First-principles data

* CH3CH(CH3)CH3* → CH3C(CH3)CH3* + H* on the Al-terminated RuAl(100) surface: harmonic transition-state theory on rev-vdW-DF2 (remark: this method missed its lab check on barriers) decadic logarithm of the forward rate coefficient in s⁻¹ at 200 °C -3.2, decadic logarithm of the forward rate coefficient in s⁻¹ at 300 °C -0.6, decadic logarithm of the forward rate coefficient in s⁻¹ at 400 °C 1.3, 300 °C reverse rate constant per site at unit coverages, log10(k/s⁻¹) 0.8, log10 γ at 300 °C, γ = reaction probability per gas-surface collision -12.7
* bare Cu(100), C atom (in C2H6N; bonded to 3 H and N; one of 2 alike) of the adsorbed product of the step SiMe3(NMe2) → SiMe3* + NMe2*, coverage 0.99 per nm²: RPBE ΔSCF on r2SCAN+rVV10 geometries (remark: its lab check passed, but had no case like this; the product may have lower forms) BE(C 1s) relative to the Fermi edge with single-line experimental calibration 285.00 eV
* gas-phase dissociation 1,3-C4F6 → CF2CFCCF2 + F, parent molecule: hexafluoro-1,3-butadiene: CCSD(T)//ωB97X-D3(BJ) (remark: not checked against measurements) 0 K bond dissociation energy 4.67 eV
* TaAgO3 [R-3c]: HSE06 on r2SCAN+rVV10 geometries calculated band-gap energy 3.41 eV